Calculated properties

(10-10) surface of wurtzite (P63mc) GaN, Δμ<sub>H2O</sub> = -1.5 eV (vs. the gas-phase H2O molecule, 0 K), most stable termination identified / r2SCAN+rVV10 (remark: this method missed its lab check) / surface energy 1.03 J/m²
the (001) surface of α-PbO2-type (Pbcn) GeO2, bare, lowest termination found / r2SCAN+rVV10 (remark: not checked against measurements) / surface energy 1.73 J/m²